{"formula": "amorphous In-Ga-O with In:Ga = 3:1", "case": "Ga atom (neighbours O at 1.86, 1.87, 1.97 and 2.01 Å; H at 1.69 Å; nearest metal In at 3.19 Å; 1.69 Å from the defect) at an O vacancy holding one H (charge +1; as H on metal; the missing O was bonded to 3 In and 1 Ga; nearest metals Ga at 1.8 Å, In at 2.2 Å, In at 2.3 Å, In at 2.8 Å and Ga at 3.4 Å)", "xc": "LAK ΔSCF on r2SCAN geometries", "remark": "not checked against measurements; a learned potential made the glass; without the cell's charged background, about 0.2 eV higher per unit of positive charge", "Ga 2p core-level shift (CLS) from the mean Ga binding energy in the pristine film [eV]": -0.05}
{"formula": "amorphous Ga-Zn-O with Ga:Zn = 1:2", "case": "Ga atom (neighbours O at 1.82, 1.83 and 1.85 Å; H at 1.71 Å; nearest metal Zn at 3.07 Å; 1.71 Å from the defect) at an O vacancy holding one H (charge +1; as H on metal; the missing O was bonded to 3 Ga; nearest metals Ga at 1.8 Å, Ga at 1.9 Å, Ga at 2.5 Å, Zn at 3.4 Å and Zn at 3.6 Å)", "xc": "HSE06 ΔSCF on r2SCAN geometries", "remark": "not checked against measurements; a learned potential made the glass; includes a lasting rearrangement of the glass; without the cell's charged background, about 0.2 eV higher per unit of positive charge", "Ga 2p core-level shift (CLS) from the mean Ga binding energy in the pristine film [eV]": 0.68}
{"formula": "amorphous mixed oxide of indium, gallium and zinc in the atomic proportions 3:1:1", "case": "Ga atom (neighbours O at 1.86, 1.96, 1.97 and 2.31 Å; H at 1.55 Å; nearest metal Zn at 2.84 Å; 1.55 Å from the defect) at an O vacancy holding two H (charge 0; as two H on metals; the missing O was bonded to 1 In and 2 Ga; nearest metals Ga at 2.0 Å, Ga at 2.2 Å, In at 2.7 Å, In at 3.4 Å and In at 3.6 Å)", "xc": "HSE06 ΔSCF on r2SCAN geometries", "remark": "not checked against measurements; a learned potential made the glass", "Ga 2p core-level shift (CLS) from the mean Ga binding energy in the pristine film [eV]": -0.12}
{"formula": "amorphous Ga-Zn-O with Ga:Zn = 5:1", "case": "Ga atom (with a share of the trapped electrons; neighbours O at 1.84, 1.89 and 1.92 Å; nearest metal Ga at 2.38 Å; 2.28 Å from the defect) at interstitial H (charge -1; as a hydroxyl; nearest metals Ga at 2.3 Å, Ga at 2.4 Å, Ga at 2.6 Å, Ga at 2.7 Å and Zn at 3.1 Å)", "xc": "r2SCAN ΔSCF", "remark": "not checked against measurements; a learned potential made the glass; metals trap two of the electrons; without the cell's charged background, about 0.2 eV higher per unit of positive charge", "Ga 2p core-level shift (CLS) from the mean Ga binding energy in the pristine film [eV]": -0.65}
{"formula": "amorphous In-Ga-O with In:Ga = 1:5", "case": "Ga atom (neighbours O at 1.86, 1.89, 1.91, 2.03 and 2.08 Å; nearest metal Ga at 3.03 Å; 2.99 Å from the defect) at an O vacancy (charge +2; the missing O was bonded to 3 Ga; nearest metals Ga at 1.9 Å, Ga at 2.2 Å, Ga at 2.8 Å, Ga at 3.0 Å and Ga at 3.3 Å)", "xc": "LAK ΔSCF on r2SCAN geometries", "remark": "not checked against measurements; a learned potential made the glass; includes a lasting rearrangement of the glass; without the cell's charged background, about 0.2 eV higher per unit of positive charge", "Ga 2p core-level shift (CLS) from the mean Ga binding energy in the pristine film [eV]": -0.78}
{"formula": "MgO", "case": "Ga dopant on a Mg site adjacent to a Na dopant on a Mg site, charge 0, atom: Ga with 6 O at 2.00 to 2.07 Å, part of the defect", "xc": "r2SCAN ΔSCF", "remark": "such values missed their lab check, which had only other elements", "Ga 2p XPS chemical shift vs. Ga on the Mg site (q = +1) [eV]": -0.42, "initial-state term of ΔEB(Ga 2p) (reference: Ga on the Mg site, defect charge +1) [eV]": -0.42, "final-state relaxation contribution to the Ga 2p BE shift (reference: Ga on the Mg sublattice at charge +1) [eV]": 0.00}
{"formula": "Al2O3 layer on the (0001) surface of GaN", "case": "Ga atom (bonded to 1 O at 1.89 Å and 3 N at 1.94 to 1.96 Å; 2.6 Å from the defect's centre; 0.9 Å into the GaN from the interface at the Ga face (0001) of GaN) at interstitial H (charge -1; 2.7 Å into the GaN from the interface at the Ga face (0001) of GaN) in a stack", "xc": "PBEsol ΔSCF on HSE06 geometries", "remark": "atoms' shifts narrowly missed their lab check; one small model of the interface; the glass has partly ordered", "ΔBE (Ga 2p, same atom, with defect minus without) [eV]": -0.36, "initial-state contribution to the Ga 2p core-level shift relative to the same atom without the defect [eV]": -0.35, "screening part of the defect-induced Ga 2p core-level shift (same atom, with vs. without the defect) [eV]": -0.01}
{"formula": "underdense amorphous InGaZnO4 of density 5.24 g/cm³", "case": "Ga atom (with a share of the trapped electrons; neighbours O at 1.90, 1.91 and 1.96 Å; nearest metal Zn at 2.47 Å; 1.47 Å from the defect) at an O vacancy holding one H (charge -1; as H on metal; the missing O was bonded to 1 In, 1 Ga and 1 Zn; nearest metals Ga at 1.5 Å, Zn at 1.7 Å, In at 2.3 Å, Zn at 3.0 Å and Zn at 3.3 Å)", "xc": "HSE06 ΔSCF on r2SCAN geometries", "remark": "not checked against measurements; a learned potential made the glass; it may ionize in a larger cell; metals trap two of the electrons, and in HSE06 such forms are almost never as stable as charge +1; without the cell's charged background, about 0.2 eV higher per unit of positive charge", "Ga 2p core-level shift (CLS) from the mean Ga binding energy in the pristine film [eV]": -0.76}
{"formula": "4H-SiC", "case": "Ga dopant on a Si site adjacent to a P dopant on a C site, 4H polytype, charge 0, on the C site with 4 Si at 1.89 Å and the Si site with 4 C at 1.89 to 1.90 Å, atom: Ga with 3 C at 1.96 to 1.97 Å and 1 P at 2.20 Å, part of the defect", "xc": "r2SCAN ΔSCF", "remark": "such values missed their lab check, which had only other elements", "Ga 2p XPS chemical shift vs. Ga on the Si site (q = -1) [eV]": 0.59, "initial-state term of ΔEB(Ga 2p) (reference: Ga on the Si site, defect charge -1) [eV]": 0.73, "final-state relaxation contribution to the Ga 2p BE shift (reference: Ga on the Si sublattice at charge -1) [eV]": -0.14}
{"formula": "amorphous mixed oxide of indium, gallium and zinc in the atomic proportions 2:3:1", "case": "Ga atom (with a share of the trapped electrons; neighbours O at 1.86, 1.88 and 1.94 Å; nearest metal In at 3.07 Å; 1.67 Å from the defect) at an O vacancy (charge 0; the missing O was bonded to 2 In and 2 Ga; nearest metals Ga at 1.7 Å, In at 1.9 Å, Ga at 2.6 Å, In at 2.7 Å and Ga at 3.6 Å)", "xc": "LAK ΔSCF on r2SCAN geometries", "remark": "not checked against measurements; a learned potential made the glass", "Ga 2p core-level shift (CLS) from the mean Ga binding energy in the pristine film [eV]": -1.11}
{"formula": "amorphous mixed oxide of indium, gallium and zinc in the atomic proportions 1:4:1", "case": "Ga atom (neighbours O at 1.77, 1.83, 1.85 and 2.10 Å; nearest metal Ga at 2.79 Å; 2.94 Å from the defect) at an O vacancy (charge +2; the missing O was bonded to 3 Ga; nearest metals Ga at 2.3 Å, Ga at 2.3 Å, Ga at 2.9 Å, Zn at 3.0 Å and Ga at 3.0 Å)", "xc": "r2SCAN ΔSCF", "remark": "not checked against measurements; a learned potential made the glass; includes a lasting rearrangement of the glass; without the cell's charged background, about 0.2 eV higher per unit of positive charge", "Ga 2p core-level shift (CLS) from the mean Ga binding energy in the pristine film [eV]": 0.46}
{"formula": "amorphous mixed oxide of indium, gallium and zinc in the atomic proportions 1:3:2", "case": "Ga atom (neighbours O at 1.82, 1.86 and 1.93 Å; H at 1.55 Å; nearest metal Ga at 3.20 Å; 1.55 Å from the defect) at an O vacancy with one H 3.9 Å away (charge -1; as H on metal; the missing O was bonded to 2 Ga and 1 Zn; the metals nearest to the vacant site are Zn at 1.2 Å, Ga at 1.8 Å, Ga at 2.2 Å, Zn at 3.1 Å and Zn at 3.6 Å)", "xc": "r2SCAN ΔSCF", "remark": "not checked against measurements; a learned potential made the glass; metals trap two of the electrons, and in HSE06 such forms are almost never as stable as charge +1; includes a lasting rearrangement of the glass; without the cell's charged background, about 0.2 eV higher per unit of positive charge", "Ga 2p core-level shift (CLS) from the mean Ga binding energy in the pristine film [eV]": -0.38}
{"formula": "amorphous Ga-Zn-O with Ga:Zn = 1:1", "case": "Ga atom (with a share of the trapped electrons; neighbours O at 1.85, 1.86 and 2.13 Å; nearest metal Ga at 2.41 Å; 2.76 Å from the defect) at interstitial H (charge -1; as a hydroxyl; nearest metals Zn at 2.2 Å, Zn at 2.5 Å, Ga at 2.7 Å, Ga at 2.8 Å and Ga at 3.0 Å)", "xc": "LAK ΔSCF on r2SCAN geometries", "remark": "not checked against measurements; a learned potential made the glass; metals trap two of the electrons; without the cell's charged background, about 0.2 eV higher per unit of positive charge", "Ga 2p core-level shift (CLS) from the mean Ga binding energy in the pristine film [eV]": -0.70}
{"formula": "amorphous In-Ga-O with In:Ga = 1:2", "case": "Ga atom (neighbours O at 1.81, 1.84, 1.86 and 1.90 Å; nearest metal Ga at 2.70 Å; 3.43 Å from the defect) at an O vacancy (charge +2; the missing O was bonded to 1 In and 2 Ga; nearest metals Ga at 2.1 Å, In at 2.1 Å, Ga at 2.2 Å, Ga at 2.6 Å and Ga at 3.4 Å)", "xc": "LAK ΔSCF on r2SCAN geometries", "remark": "not checked against measurements; a learned potential made the glass; without the cell's charged background, about 0.2 eV higher per unit of positive charge", "Ga 2p core-level shift (CLS) from the mean Ga binding energy in the pristine film [eV]": 0.41}
{"formula": "amorphous mixed oxide of indium, gallium and zinc in the atomic proportions 3:2:1", "case": "Ga atom (neighbours O at 1.81, 1.88 and 1.92 Å; H at 1.53 Å; nearest metal Zn at 2.75 Å; 1.53 Å from the defect) at an O vacancy with two H 2.1 and 4.1 Å away (charge +2; as one H on metal and a hydroxyl; the missing O was bonded to 1 In and 2 Ga; the metals nearest to the vacant site are Ga at 2.4 Å, In at 2.5 Å, Ga at 2.6 Å, In at 3.2 Å and In at 3.3 Å)", "xc": "LAK ΔSCF on r2SCAN geometries", "remark": "not checked against measurements; a learned potential made the glass; without the cell's charged background, about 0.2 eV higher per unit of positive charge", "Ga 2p core-level shift (CLS) from the mean Ga binding energy in the pristine film [eV]": 0.06}